Calculated properties

crystal & functional & adsorbate net charge from Bader charge analysis [e] & adsorption-induced work function change at a coverage of one adsorbate per 1.35 nm² [eV] & highest-frequency harmonic mode of the adsorbate [1/cm] \\
\hline
adsorbed CH₃CH(CH₃)C(CH₃)CH₃ on Ru(10-15) & rev-vdW-DF2 & -0.08 & -0.79 & 3026 \\